| crystal | symmetry | system | functional | result |
|---|---|---|---|---|
| ZrGa2Ge | I-4m2 | - | DFT (r2SCAN) | total magnetic moment per atom 0.0 μB/atom |
| Mg₃Pt₅Be | P6̄2m | (101̄0) facet | DFT (r2SCAN) | WF 4.4 eV |